{"compound": "hydroxylated m-HfO2(001) (7.6 bridging OH nm⁻²)", "system": "reaction O-H* + (O)2Zr(C5H5)(NMe2)* → (O)3Zr(C5H5)* + HNMe2 (later ligand exchange; following O-H* + ZrCp(NMe2)3 → O-Zr(C5H5)(NMe2)2* + HNMe2 and then O-H* + O-Zr(C5H5)(NMe2)2* → (O)2Zr(C5H5)(NMe2)* + HNMe2; the grafted Zr is bonded to three O of the surface), 1.06 nm² supercell", "method": "r²SCAN+rVV10", "Hirshfeld atomic charge q of the O reaction center at the transition state [e]": -0.39, "Hirshfeld atomic charge q of the H reaction center at the transition state [e]": 0.07, "Hirshfeld atomic charge q of the Zr reaction center at the transition state [e]": 0.96, "Hirshfeld atomic charge q of the N reaction center at the transition state [e]": -0.21, "highest occupied level of the slab relative to the vacuum level after the reaction and removal of any gaseous product [eV]": -5.88}